First-principles data

1. CsCuO2 (Cmcm): GGA-PBEsol (remark: doubtful) mean electronic relative permittivity 4.043, long-wavelength refractive index (mean over directions) 2.011